Task: estimate the LAK on r2SCAN geometries result for an O atom (neighbours Ga at 1.85 Å (which has 4 O), In at 2.07 Å (4 O), In at 2.16 Å (5 O); 2.84 Å from the defect) at an O vacancy (charge +2; the missing O was bonded to 1 In, 1 Ga and 1 Zn; nearest metals Ga at 1.8 Å, Zn at 1.8 Å, In at 2.2 Å, Zn at 2.8 Å and Zn at 3.3 Å) in underdense amorphous InGaZnO₄ of density 5.53 g/cm³ (remark: such values missed their lab check; a learned potential made the glass; the sign means little, as η is near 1).
Answer: nuclear quadrupole coupling constant C_Q of ¹⁷O -5.71 MHz and quadrupolar asymmetry parameter ηQ 0.94